Simulation summary

formula	space group	case	theory	result
SeOH2	Pca21	at 4.5 GPa	HSE06+D3	V/N 10.4 Å³ per atom
HgMnSSe	Cm, #8	using the HgZnSSe cell parameters	r²SCAN	magnetic moment 1.25 Bohr magnetons per atom